Calculated properties

crystal  space group  experimental value  method  result
CdInPS  No. 25  -  DFT (r2SCAN)  net spin moment 0.00 Bohr magnetons per atom
TiNb2O  No. 11  -  r²SCAN+rVV10  ρ 7.32 g/cc; crystal binding energy relative to isolated atoms 6.64 eV atom⁻¹; DOS at the Fermi level 0.723 per eV per atom
BeGaNS  No. 160  -  HSE06 with spin-orbit coupling where it matters, at 300 K  electron density-of-states effective mass (HSE06) 0.23 mₑ
TiMoRe2  P4/mmm  -  DFT (r2SCAN)  cell volume per atom 15.1 Å³ per atom
AgCl  P63/mmc  AgCl (rock-salt, Fm-3m): band gap 3.2 eV (300 K, indirect)  DFT (r2SCAN)  theoretical band gap 1.48 eV
PrNiZnAl3  No. 187  -  DFT (r2SCAN)  cell volume per atom 17.4 Å³ per atom
Sc6Ni18Ge11  No. 71  -  DFT (r2SCAN)  ρ 7.67 g/cc; energy relative to competing phases -8 meV per atom; crystal binding energy relative to isolated atoms 4.88 eV atom⁻¹; DOS at the Fermi level 0.45 per eV per atom
Ti3Mo5Rh2  P4/mmm  -  DFT (r2SCAN)  ρλ product 12.5 10⁻¹⁶ Ω m²; resistivity–mean free path product along the most favorable axis 9.9 10⁻¹⁶ Ω m²; worst-axis ρλ product 25.4 10⁻¹⁶ Ω m²; transport spin polarisation Pt (negative for minority spin) 0.00 %